Calculated properties

When an antipolar Pbca Hf₀.₅Zr₀.₅O₂ (100) slab in vacuum (6 cation layers) (Miller indices referred to a 10.0 × 5.2 × 5.1 Å cell, alternating Hf and Zr planes, 2 HCl adsorbed per 27 Å² cell on each surface) is calculated with r2SCAN on r2SCAN+rVV10 geometries (remark: not checked against measurements), the surface energy (mean of both faces, relative to the crystal and free HCl at 0 K) is -0.2 J/m², the energy with respect to the bulk monoclinic (P21/c) phase and isolated HCl at 0 K is -19.8 meV per cation and the relative energy of the parent bulk polymorph, referenced to bulk monoclinic P21/c is 40.9 meV per cation.